Simulation summary

crystal & space group & system & method & result \\
\hline
cubic TiIrCoAl & F-43m & at 4 GPa & r2SCAN meta-GGA & density of states within about 0.2 eV of the Fermi level 0.266 states/eV per atom; mean Fermi velocity 4.599 10⁵ m/s; spin polarisation near the Fermi level 99.94 %; largest spin moment on one atom 1.264 μB \\
orthorhombic ordered Ga0.5Al0.5As0.5Sb0.5 & Pmm2 & -1.5% isotropic strain within the (001) plane & HSE06 hybrid DFT & calculated smallest direct gap 1.037 eV \\
trigonal Al6P4AsSb & P3m1 & - & r2SCAN meta-GGA & energy of formation -0.60 eV per atom \\
rhombohedral BeZn3STe3 & R3m & - & GGA-PBEsol & elastic constant C13 32.39 GPa; elastic constant C33 112.7 GPa; elastic constant C44 25.45 GPa; Poisson's ratio (Hill average) 0.283; longitudinal speed of sound in a polycrystal 4.242 km/s; transverse speed of sound in a polycrystal 2.334 km/s \\